Task: estimate the r²SCAN result for Al$_{2}$As$_{2}$Ca (R-3m).
Answer: square root of the per-axis mean-square displacement (MSD) of Ca at 298 K 0.097 Å, square root of the per-axis mean-square displacement (MSD) of Al at 298 K 0.092 Å and square root of the per-axis mean-square displacement (MSD) of As at 298 K 0.085 Å

Task: estimate the r2SCAN+U result for FeGaLa$_{2}$O$_{6}$ (P2$_{1}$/c) (absolute temperature 300 K).
Answer: phonon frequency below which 50% of the heat is carried 55 cm⁻¹ and phonon frequency below which 90% of the heat is carried 239 cm⁻¹

Q: What does r²SCAN give for 3R-CuGaO$_{2}$ (absolute temperature 300 K)?
A: The median mean free path of heat-carrying phonons is 140 nm, the median phonon group velocity (heat-carrying modes) is 3.9 km s⁻¹ and the median heat-carrier lifetime is 28 ps.

Task: estimate the r²SCAN result for GaRhV$_{6}$ (Pm-3).
Answer: superconducting gap parameter Δ 1.2 meV, spread in the pairing gap Δ 48 %, λ$_{L}$ 90 nm, ξ 22 nm, phonon-enhanced Sommerfeld coefficient 30 mJ/(K² mol of formula units) and Fermi-level density of states g(E$_{F}$) summed over spin 0.93 per eV per atom

Q: What does r2SCAN+rVV10 give for BaGeSe2 (Pmc21) (at 300 K)?
A: The median mean free path of heat-carrying phonons is 18 nm, the median phonon group velocity (heat-carrying modes) is 1.8 km s⁻¹ and the median heat-carrier lifetime is 9.5 ps.

Q: What does r²SCAN give for CuGd$_{3}$S$_{7}$Si (P6$_{3}$) (absolute temperature 300 K)?
A: The a-axis phonon thermal conductivity κ$_{ph}$ is 2.1 W/m-K, the κ$_{L}$,b is 2.1 W/m-K and the κ$_{lat}$ (c axis) is 2.8 W/m-K.

Q: What does r2SCAN+U give for Ba2FeO3F (P4/nmm)?
A: The square root of the per-axis mean-square displacement (MSD) of Ba at 298 K is 0.079 Å, the square root of the per-axis mean-square displacement (MSD) of Fe at 298 K is 0.071 Å, the square root of the per-axis mean-square displacement (MSD) of O at 298 K is 0.088 Å and the square root of the per-axis mean-square displacement (MSD) of F at 298 K is 0.129 Å.

Task: estimate the r2SCAN+U result for F$_{2}$FeO$_{4}$PSr (P2$_{1}$/c).
Answer: rms displacement u$_{rms}$ of Sr along [100] at T = 298 K 0.120 Å, root mean square displacement (RMSD) of Sr along the crystallographic b axis at 298 K 0.098 Å, root-mean-square displacement of strontium along the c axis at 298 K 0.087 Å, rms displacement u$_{rms}$ of Fe along [100] at T = 298 K 0.073 Å, root mean square displacement (RMSD) of Fe along the crystallographic b axis at 298 K 0.076 Å and root-mean-square displacement of iron along the c axis at 298 K 0.068 Å

Q: What does r²SCAN give for O$_{4}$PdSr$_{2}$ (Pbam)?
A: The optical dielectric constant is 5.76, the ε$_{ionic}$ is 7.34, the refractive index is 2.40, the optical birefringence is 0.534, the below-bandgap Fresnel reflectance is 0.169 and the electronic polarizability α$_{e}$ is 14.5 Å³ per formula unit.

Task: estimate the r2SCAN + SOC result for electrons in MgTiN2 (Pnma) (remark: The undoped crystal's own electrons and holes change the coefficient by 10 μV/K or more up to 10¹⁸ per cm³ at 900 K, and the second set's often at heavier doping and lower temperature too. Those values hang on the gap, and on giving electrons and holes the same relaxation time. r2SCAN usually makes a gap too narrow. HSE06 gives these bands a gap of 1.65 eV).
Answer: Seebeck coefficient at 300 K and a carrier concentration of 1e+18 cm⁻³ -507 uV/K, Seebeck coefficient at 300 K and a carrier concentration of 1e+19 cm⁻³ -311 uV/K, Seebeck coefficient at 300 K and a carrier concentration of 1e+20 cm⁻³ -131 uV/K and Seebeck coefficient at 300 K and a carrier concentration of 1e+21 cm⁻³ -31 uV/K

Q: What does r2SCAN + SOC give for holes in La3MoN5 (I4/mcm) (remark: The undoped crystal's own electrons and holes change the coefficient by 10 μV/K or more up to 10¹⁹ per cm³ at 900 K, and the second set's often at heavier doping and lower temperature too. Those values hang on the gap, and on giving electrons and holes the same relaxation time. r2SCAN usually makes a gap too narrow. HSE06 gives these bands a gap of 1.48 eV)?
A: The peak relaxation-time-normalized power factor at 300 K is 26 ×10¹⁰ W/(m K² s), the peak relaxation-time-normalized power factor at 600 K is 62 ×10¹⁰ W/(m K² s) and the peak relaxation-time-normalized power factor at 900 K is 86 ×10¹⁰ W/(m K² s).

Q: What does r2SCAN+rVV10 give for KNdGeS4 (P21)?
A: The rms displacement u$_{rms}$ of Ge along [100] at T = 298 K is 0.096 Å, the root mean square displacement (RMSD) of Ge along the crystallographic b axis at 298 K is 0.105 Å, the root-mean-square displacement of germanium along the c axis at 298 K is 0.110 Å, the rms displacement u$_{rms}$ of S along [100] at T = 298 K is 0.114 Å, the root mean square displacement (RMSD) of S along the crystallographic b axis at 298 K is 0.129 Å and the root-mean-square displacement of sulfur along the c axis at 298 K is 0.117 Å.

Task: estimate the HSE06 + SOC result for rhombohedral BaBiO$_{3}$ (R-3).
Answer: thermoelectric power of the undoped crystal at 600 K with density-of-states scattering -538 uV/K and thermoelectric power of the undoped crystal at 900 K with density-of-states scattering -357 uV/K

Task: estimate the r2SCAN + SOC result for O$_{6}$Pd$_{2}$PtZn (Cmmm) (remark: The undoped crystal's own electrons and holes change the coefficient by 10 μV/K or more up to 10²⁰ per cm³ at 300 K, up to 10²¹ at 600 K and up to 10²¹ at 900 K, and the second set's often at heavier doping and lower temperature too. Those values hang on the overlap, and on giving electrons and holes the same relaxation time. r2SCAN can close a real gap. HSE06 gives these bands a gap of 0.11 eV).
Answer: intrinsic Seebeck coefficient along the a axis at 300 K -152 uV/K, intrinsic Seebeck coefficient along the a axis at 600 K -198 uV/K, intrinsic Seebeck coefficient along the a axis at 900 K -214 uV/K, S$_{b}$ (undoped, 300 K) -160 uV/K, S$_{b}$ (undoped, 600 K) -175 uV/K and S$_{b}$ (undoped, 900 K) -199 uV/K

Task: estimate the r²SCAN result for ErKO$_{8}$W$_{2}$ (C2/c).
Answer: vibrational free energy at 50 K 68 meV per atom, vibrational free energy at 100 K 66 meV per atom, vibrational free energy at 200 K 56 meV per atom, vibrational free energy at 298 K 37 meV per atom, vibrational free energy at 600 K -54 meV per atom and vibrational free energy at 1000 K -229 meV per atom

Task: estimate the HSE06 + SOC result for free holes in chalcopyrite As$_{2}$SiZn (I-42d).
Answer: peak relaxation-time-normalized power factor at 300 K 8.8 ×10¹⁰ W/(m K² s), peak relaxation-time-normalized power factor at 600 K 32 ×10¹⁰ W/(m K² s) and peak relaxation-time-normalized power factor at 900 K 62 ×10¹⁰ W/(m K² s)

Q: What does HSE give for Na$_{6}$P$_{4}$W (P6$_{3}$mc)?
A: The optical dielectric constant is 5.56, the refractive index is 2.36, the optical birefringence is 0.126, the below-bandgap Fresnel reflectance is 0.163 and the electronic polarizability α$_{e}$ is 37.0 Å³ per formula unit.

Task: estimate the r²SCAN result for In$_{3}$Ru (P4$_{2}$/mnm).
Answer: square root of the per-axis mean-square displacement (MSD) of Ru at 298 K 0.064 Å and square root of the per-axis mean-square displacement (MSD) of In at 298 K 0.094 Å

Q: What does r2SCAN and r2SCAN+rVV10 give for In$_{2}$P$_{4}$Sr$_{3}$ (Pnnm)?
A: The ε$_{s}$ is 15.7.

Q: What does r²SCAN give for Sr3TiGe2O9 (P-3m1) (at 300 K)?
A: The median mean free path of heat-carrying phonons is 12 nm, the median phonon group velocity (heat-carrying modes) is 3.8 km s⁻¹ and the median heat-carrier lifetime is 4.2 ps.

Q: What does r2SCAN+U give for CFeO$_{3}$ (C2/c)?
A: The mean phonon frequency ⟨ω⟩ for Fe atoms is 197 cm⁻¹, the mean phonon frequency ⟨ω⟩ for C atoms is 1008 cm⁻¹ and the mean phonon frequency ⟨ω⟩ for O atoms is 526 cm⁻¹.

Task: estimate the r2SCAN + SOC result for electron transport in O$_{6}$ScY$_{3}$ (R-3).
Answer: maximum S²σ/τ at 300 K for abs(S) ≥ 100 μV/K 2.9 ×10¹⁰ W/(m K² s)

Q: What does r2SCAN+U give for CoGa$_{2}$O$_{6}$Ti (R3)?
A: The vibrational free energy at 50 K is 69 meV per atom, the vibrational free energy at 100 K is 68 meV per atom, the vibrational free energy at 200 K is 61 meV per atom, the vibrational free energy at 298 K is 47 meV per atom, the vibrational free energy at 600 K is -32 meV per atom and the vibrational free energy at 1000 K is -193 meV per atom.

Q: What does r²SCAN give for HfSiV (P4/nmm)?
A: The ħΩ_p is 3.9 eV, the square root of the mean-square Fermi velocity is 0.49 ×10⁶ m/s, the Fermi-level density of states g(E$_{F}$) summed over spin is 0.37 per eV per atom, the Eliashberg coupling constant λ is 0.19, the transport e-ph coupling strength (λ$_{tr}$) is 0.21 and the median phonon energy weighted by α_tr²F(ω)/ω is 28 meV.